DFT results

* O9Pb3Ti2Zr (Pm): r2SCAN average nearest-neighbor distance around Ti (CN = 5) 1.950 angstrom
* BaO6PbSnTi (Pm): PBE average nearest-neighbor distance around Ti (CN = 5) 1.971 angstrom, average nearest-neighbor distance around Sn (CN = 5) 2.070 angstrom
* Hf2O8TiV (Cm): PBE average nearest-neighbor distance around Ti (CN = 5) 1.981 angstrom, average nearest-neighbor distance around Hf (CN = 5) 2.050 angstrom
* O8Ti3Zr (Pm): LDA average nearest-neighbor distance around Ti (CN = 5) 1.885 angstrom